hybrid DFT (HSE06) gives interstitial Co in ZrO2 (P42/nmc) (remark: a lower state may be missing; less sure for a partly filled d or f shell; a charge may not be stable; the host's gap may be too narrow; this method missed its lab check) a (0/1+) thermodynamic transition level above the valence band edge of 5.34 eV, a (0/1+) thermodynamic transition level below the conduction band edge of 0.40 eV, a (1−/0) thermodynamic transition level above the valence band edge of 5.36 eV and a (1−/0) thermodynamic transition level below the conduction band edge of 0.38 eV.